DFT results

When MoOF4 adsorbed on a full inhibitor layer of (dimethylamino)trimethylsilane (bound by SiMe3(NMe2) + H* → SiC3H9* + C2H7N; 2.8 per nm²) on a-SiO₂ (4.1 OH/nm²) (surface cell area 1.45 nm², p = 10 Pa) is calculated with transition-state theory on ωB97M-V//r2SCAN+rVV10 (remark: not checked against measurements; one patch of a glass that a learned potential made; the slab has a lower form; with estimated vibrations), the log10 of the equilibrium fractional coverage by the intact molecule, ignoring reactions (400 °C) is -9.1.